Computed values

Q: What does r2SCAN meta-GGA give for AlMg2Zn3Y3La3 [Imm2, no. 44]?
A: The softest optical mode frequency at q = 0 (negative if unstable) is 44.49 cm⁻¹.

Task: estimate the LAK result for tantalum niobium tin selenide (Ta2NbSn3Se6) [P-62m, no. 189] (remark: doubtful: it includes the strain energy of another functional's geometry).
Answer: energy of mixing ΔE_mix (reference states: TaSnSe2 and NbSnSe2, both in space group P-6m2) -1.911 meV per atom